First-principles data

According to PET-MAD-S 1.6+D3(BJ) (machine-learned potential), orthorhombic SiS$_2$ has a minimum optical phonon frequency ω$_{min}$ at the Γ point (imaginary modes negative) of 78.10 cm-1. At the PBEsol level, hexagonal HfPt$_6$Si$_4$ (space group P$\bar{6}$m2) shows a minimum optical phonon frequency ω$_{min}$ at the Γ point (imaginary modes negative) of 25.26 cm-1. At the HSE06 level, trigonal Cs$_2$LiInF$_6$ (space group P$\bar{3}$m1) (+0.75% shear deformation between [11$\bar{2}$0] and [0001]) shows a minimum optical phonon frequency ω$_{min}$ at the Γ point (imaginary modes negative) of 38.90 cm-1. At the PBEsol level, tetragonal Ba$_2$CaRuS$_6$ (space group I4/m) shows a minimum optical phonon frequency ω$_{min}$ at the Γ point (imaginary modes negative) of -114.8 cm-1. According to r2SCAN+D3(BJ), triclinic ICl$_3$ (space group P$\bar{1}$) (at 2 GPa) has a minimum optical phonon frequency ω$_{min}$ at the Γ point (imaginary modes negative) of 60.78 cm-1. According to MACE-MPA-0 (machine-learned potential), Nb3Rh (space group Pm-3n) (-1% biaxial strain in the (111) plane) has a minimum optical phonon frequency ω$_{min}$ at the Γ point (imaginary modes negative) of 103.3 cm-1. According to r2SCAN, orthorhombic NiGe$_2$ (space group Pnnm) has a minimum optical phonon frequency ω$_{min}$ at the Γ point (imaginary modes negative) of 65.96 cm-1. According to PBEsol, LuBiO3 (space group R-3) (at 6 GPa) has a minimum optical phonon frequency ω$_{min}$ at the Γ point (imaginary modes negative) of 111.7 cm-1, a relative permittivity ε$_r$ (electronic contribution, averaged over directions) of 5.851, an isotropically averaged refractive index n(λ → ∞) of 2.419 and an extraordinary minus ordinary refractive index of -0.022.